First-principles data

Crystal	Symmetry	System	Method	Remark	Result
Ga2TiO4Se	Pbcm	-	r²SCAN+U+rVV10	-	ΔHf -2.20 eV per atom
HfAg2	I4/mmm	-	DFT-r2SCAN	the magnetic order is undecided	largest atomic magnetic moment 0.19 Bohr magnetons; volume magnetization μ0M 0.07 T; absolute spin polarisation at the Fermi level 4 %; ferromagnetic stabilization energy relative to the lowest competing magnetic order 0.0 meV per magnetic atom
TiTaOs8(10-1) slab	Pm	-	DFT-r2SCAN	-	surface energy σ 3.20 J/m²
Gd2CrNiSi4	Pmmn	(012) surface	DFT-r2SCAN	-	vacuum work function 3.03 eV
CrRuO4	I41md	-	r²SCAN+U	-	rigidity modulus 90 GPa; elastic modulus (E) 238 GPa
GdAl22O34	P-1	-	DFT-HSE06	-	calculated band-gap energy 1.49 eV
TaBeB	P6_3/mmc	-	DFT-r2SCAN	-	ΔHf -0.71 eV per atom
Lu2MoO5	C2/m	-	DFT-r2SCAN	-	atomic volume 12.7 Å3/atom
Sr2La2Mn3AlSi4B12	C2	-	DFT-r2SCAN	-	ferromagnetic stabilization energy relative to the lowest competing magnetic order -103 meV per magnetic atom
Mn3GaO6	Ia-3	-	r²SCAN+U	-	calculated band-gap energy 1.28 eV
Sr2HgSn	Fm-3m	-	r²SCAN+rVV10	-	B0 35 GPa
Ag2PtZrO5	Pnma	-	DFT-r2SCAN	-	theoretical density 7.91 g/cm^3; energy relative to competing phases 67 meV/atom; atomization energy per atom 4.92 eV per atom